Calculated properties

RPBE//rev-vdW-DF2 predicts that IrO2* → IrO* + O* on Ir(100) (remark: this method puts whole depositions too far uphill) has a reaction energy (each species adsorbed separately) of -0.90 eV.